Calculated properties

- orthorhombic Ga4In2Zn3 (Fmmm): r²SCAN number of electrons in occupied 3d states per Zn atom 10, occupied Zn 3d band center relative to the Fermi level -7.82 eV, number of electrons in occupied 5s states per In atom 1.3, occupied In 5s band center relative to the Fermi level -4.87 eV, number of electrons in occupied 5p states per In atom 2.0, occupied In 5p band center relative to the Fermi level -3.89 eV
- hexagonal NbTaSn2Se4 (P-6m2): r²SCAN Re(ε) at 633 nm 0.98, ε2 at 633 nm 11
- monoclinic PdSr3Si2 (P2_1/c): r²SCAN energy above the convex hull 78 meV atom⁻¹, energy of cohesion 3.69 eV atom⁻¹, density ρ 4.09 g cm⁻³
- tetragonal RuLaGe (I4/mmm): r²SCAN rigidity modulus 39.1 GPa, Young modulus 98.3 GPa, Poisson coefficient 0.26, density ρ 7.71 g cm⁻³, bulk modulus 61.3 GPa, universal elastic anisotropy (AU) 2.6
- Ca2FeN2 (Pnma): HSE calculated minimum vertical gap between the valence and conduction bands 1.86 eV
- Y2PtAuGa4 (Amm2): r²SCAN bandgap calculated with spin–orbit coupling (SOC) 0.00 eV
- NdRhGe (Pnma): r²SCAN number of electrons in occupied 5d states per Nd atom 2.2, occupied Nd 5d band center relative to the Fermi level -2.42 eV, number of electrons in occupied 4d states per Rh atom 8.3, occupied Rh 4d band center relative to the Fermi level -2.66 eV, number of electrons in occupied 4s states per Ge atom 1.3, occupied Ge 4s band center relative to the Fermi level -9.08 eV
- cubic RuTeSe (P2_13): HSE calculated bandgap 1.20 eV
- monoclinic WMgGdNaO6 (P2_1): r²SCAN stiffness matrix element C11 241 GPa, stiffness matrix element C12 94.0 GPa, stiffness matrix element C13 91.8 GPa, stiffness matrix element C22 231 GPa, stiffness matrix element C23 90.0 GPa, stiffness matrix element C33 229 GPa
- orthorhombic MgSO4 (Cmcm): r²SCAN effective mass of electrons 0.50 m0
- Zr2As2SeS (Imm2): r²SCAN L* value 73, CIE a* -1, CIELAB b* (+ yellow, − blue) 4, C* value in CIELAB color space 4
- Ba2CaPd3Bi4 (P-4m2): HSE calculated bandgap 0.00 eV
- tetragonal Pd5Sr2As2 (P4/mmm): r²SCAN Vzz(As) 11.7 ×10²¹ V/m², asymmetry parameter of the electric field gradient at As 0.00, modulus of the arsenic nuclear quadrupole coupling e²Qq/h 88.0 MHz, highest pure quadrupole resonance frequency of arsenic 44.0 MHz
- orthorhombic Ni3Mn (Cmmm): r²SCAN saturation magnetic polarisation Js 1.48 T, spin polarization at EF -54 % [lab value: Ni3Mn (Pm-3m): saturation magnetisation = 1.09 T (0 K, atomically ordered, absolute saturation)]
- orthorhombic Pt3Sc2Ge2 (Pbam): r²SCAN cell volume per atom 16.8 Å³/atom
- BaSe2S (Cc): r2SCAN+rVV10 effective mass of electrons 1.40 m0
- orthorhombic TiNF (Pmmn): r2SCAN+rVV10 hole effective mass along b 0.19 m0, hole effective mass along a 0.35 m0
- tetragonal MoGd2O6 (I4_1/acd): r²SCAN minimum molybdenum–oxygen bond distance d_min 1.78 angstrom, minimum gadolinium–oxygen bond distance d_min 2.26 angstrom
- orthorhombic GaCu2LaCa2O7 (Ima2): HSE calculated bandgap 2.72 eV
- rhombohedral BiNb3P6O24 (R3): r²SCAN mean net atomic charge of Bi from Bader analysis 2.25 e, mean net atomic charge of Nb from Bader analysis 3.02 e, mean net atomic charge of P from Bader analysis 3.91 e, mean net atomic charge of O from Bader analysis -1.45 e
- BiMnPtO6 (P42nm): r²SCAN modulus of the manganese nuclear quadrupole coupling e²Qq/h 23.8 MHz, highest pure quadrupole resonance frequency of manganese 6.61 MHz
- hexagonal PuLaH2Cl4 (P-6m2): r2SCAN+rVV10 shifted to the HSE06 gap energy at which direct absorption first reaches 1 per micrometre 3.49 eV, calculated offset of the absorption onset above the band gap 0.05 eV, energy at which direct absorption first reaches 10 per micrometre 5.94 eV, α_direct at λ = 589 nm 0.00 per μm, ideal PCE at 0.5 μm absorber thickness (direct transitions only) 0.7 %
- cubic IrRbFr2F6 (Fm-3m), 193Ir Mössbauer spectrum: r²SCAN chemical isomer shift of Ir relative to iridium metal -3.07 mm/s, quadrupole splitting (QS) at the Ir site 0.00 mm/s
- orthorhombic CoAg2F4 (Pbca): r2SCAN+U mean net atomic charge of Ag from Bader analysis 0.78 e, mean net atomic charge of Co from Bader analysis 1.54 e, mean net atomic charge of F from Bader analysis -0.77 e